Compound; Symmetry; Case; Functional; WF [eV]
CoNiBr4; C2/m; sheet, 1 layer; rev-vdW-DF2; 6.06